Computed values

the Ti-Ta-Nb compound Ti₂Ta₂Nb₃ (space group No. 12) was studied in DFT (r2SCAN), where its smallest niobium–niobium separation d_min equals 2.67 angstrom, its first-neighbor distance r(Ta–Nb) equals 2.77 angstrom and its first-neighbor distance r(Ti–Nb) equals 2.83 angstrom.
C8H16N2O4 (space group P21/c) was studied in r²SCAN+rVV10, where its first-neighbor distance r(C–H) equals 1.09 angstrom, its first-neighbor distance r(C–O) equals 1.23 angstrom, its first-neighbor distance r(C–N) equals 1.35 angstrom and its first-neighbor distance r(O–N) equals 1.39 angstrom.